When the dissociation of adsorbed CH3CH(CH3)OH to adsorbed CH3CH(CH2)OH and H on Mo(110) with 2.3 preadsorbed acetylacetonate ligands per nm² (1.75 nm² cell, acac: acetylacetonate) is calculated with rev-vdW-DF2 (remark: this method missed its lab check on clean surfaces' barriers; the layer has a lower arrangement that the search missed; the clean surface's cell may differ in width), the transition-state energy relative to that on the clean surface, both referenced to the gas phase is 0.57 eV. When the reaction Rh(C2H4)2(acac)* → Rh(C2H4)(acac)* + C2H4* on Rh(211) precovered with 11.2 B per nm² (1.78 nm² cell, acac: acetylacetonate) is calculated with rev-vdW-DF2 (remark: this method missed its lab check on clean surfaces' barriers; DFT didn't follow the whole path; it binds differently on the clean surface), the transition-state energy relative to that on the clean surface, both referenced to the gas phase is -0.20 eV.